{"compound": "InGaZnO4 (amorphous, low density, 5.24 g/cm³)", "system": "Ga atom (bonded to 4 O and 1 H; to 4 O without the defect; 1.85 Å from the defect) at an O vacancy holding two H (charge +2; as one H on metal and a hydroxyl; the missing O was bonded to 2 Ga and 1 Zn; nearest metals Ga at 1.9 Å, Ga at 1.9 Å, Zn at 2.6 Å, In at 3.6 Å and Ga at 3.8 Å)", "method": "LAK on r2SCAN geometries", "remark": "such values missed their lab check; a learned potential made the glass", "quadrupole coupling C_Q of ⁷¹Ga [MHz]": 26.6}
{"compound": "am-Ga2O3", "system": "Ga atom (bonded to 4 O at 1.86 to 1.91 Å), defect-free, quenched sample 4", "method": "DFT (r2SCAN)", "remark": "such values missed their lab check; a learned potential made the glass; the sign means little, as η is near 1", "quadrupole coupling C_Q of ⁷¹Ga [MHz]": 18.5, "field-gradient asymmetry η": 0.90}
{"compound": "amorphous In-Ga-Zn-O (In:Ga:Zn = 1:1:2)", "system": "Ga atom (bonded to 4 O; 3.35 Å from the defect) at an O vacancy holding two H (charge 0; as two H on metals; the missing O was bonded to 2 In and 2 Zn; nearest metals Zn at 1.8 Å, In at 2.2 Å, In at 2.4 Å, Zn at 3.0 Å and Ga at 3.4 Å)", "method": "LAK on r2SCAN geometries", "remark": "such values missed their lab check; a learned potential made the glass", "quadrupole coupling C_Q of ⁷¹Ga [MHz]": 16.1}
{"compound": "amorphous In-Ga-Zn-O (In:Ga:Zn = 1:4:1)", "system": "Ga atom (bonded to 4 O; 3.35 Å from the defect) at an O vacancy (charge +2; the missing O was bonded to 1 In and 2 Ga; nearest metals Ga at 2.6 Å, In at 2.7 Å, Ga at 3.1 Å, Ga at 3.3 Å and Zn at 3.4 Å)", "method": "DFT (r2SCAN)", "remark": "such values missed their lab check; a learned potential made the glass; includes a lasting rearrangement of the glass", "quadrupole coupling C_Q of ⁷¹Ga [MHz]": -10.3, "field-gradient asymmetry η": 0.40}
{"compound": "amorphous In-Ga-Zn-O (In:Ga:Zn = 1:3:2)", "system": "Ga atom (bonded to 5 O at 1.89 to 2.03 Å), defect-free, quenched sample 5", "method": "r2SCAN with semicore states", "remark": "such values missed their lab check; a learned potential made the glass", "quadrupole coupling C_Q of ⁷¹Ga [MHz]": 21.5}
{"compound": "amorphous In-Ga oxide (In:Ga = 1:5)", "system": "Ga atom (bonded to 4 O at 1.85 to 1.89 Å) (the lower in coupling of 2 such), defect-free, quenched sample 2", "method": "LAK on r2SCAN geometries", "remark": "such values missed their lab check; a learned potential made the glass", "quadrupole coupling C_Q of ⁷¹Ga [MHz]": 12.0}